DFT results

[ωB97M-V/SMD//B3LYP-D4] aqueous AlCl2(H2O)-NHAl(OH)2(H2O), before any attack on the bond shown by the dash: Wiberg index of the scissile Al–N bond to the leaving group = 0.47, IAO partial charge of the central Al = 1.25 e, IAO-derived partial atomic charge on the N being displaced = -1.07 e, energy of the highest occupied molecular orbital = -10.678 eV, LUMO energy (may be a diffuse state) = 0.394 eV